Calculated properties

hybrid DFT (HSE06) run on AsBaGaRh2 [I4mm], Pb atom occupying an As lattice site, substituted fraction x = 1/5 finished: mean density of states in a window of roughly ±0.4 eV centred on E_F = 0.249 states/eV per atom
BLYP run on Cu11In9 [P2/m], Pb atom occupying an In lattice site (site 1 of 5), substituted fraction x = 1/18 finished: mean density of states in a window of roughly ±0.4 eV centred on E_F = 0.258 states/eV per atom
DFT (PBEsol) run on ordered Sr1.5Ca0.5Zn [P4/mmm], neutral N interstitial defect, 24-atom simulation cell finished: mean density of states in a window of roughly ±0.4 eV centred on E_F = 0.770 states/eV per atom
DFT (r2SCAN) run on Ge3Sc5 [P63/mcm], In atom occupying a Sc lattice site (8-fold site), substituted fraction x = 1/20 finished: mean density of states in a window of roughly ±0.4 eV centred on E_F = 0.567 states/eV per atom